Simulation summary

Within r2SCAN, IrPtB2 in Pmma is found to have a formation energy of -0.09 eV atom⁻¹.
Within HSE06, manganese vanadium nitride (Mn4VN5) in I4/mmm is found to have a calculated E_gap of 0.00 eV.
Within PBEsol, BaIrAs2 in Cmcm is found to have a shear elastic modulus of 36 GPa and a Young's modulus E of 95 GPa.
sodium zinc arsenide (NaZnAs) in P4/nmm was studied in G0W0 with spin-orbit coupling, where its calculated E_gap equals 1.39 eV.
The (110) surface of Ir2ZnAl in Fm-3m was studied in RPBE, where its adsorption energy of CO calculated with the RPBE functional equals -2.08 eV.
Within r2SCAN, intermetallic FeAl in Imma is found to have a magnetic moment per atom of 0.00 Bohr magnetons per atom.
Cu3Be2B3Te8 in Pc was studied in HSE06, where its calculated Eg^dir equals 1.75 eV.
The (11-20) surface of Bi3InTe6 in R3m was studied in RPBE, where its RPBE adsorption energy of C equals 4.31 eV.